RbCoF3 (Pm-3m) by DFT (HSE06) -> HSE06 band gap before the G0W0 quasiparticle correction 5.12 eV
CsRu₂P₂ (I4/mmm) by r2SCAN+rVV10 -> mass density 5.87 g/cm³, ΔE vs. competing phases -82 meV atom⁻¹, cohesive energy 4.98 eV atom⁻¹, total density of states (TDOS) at EF 0.47 per eV per atom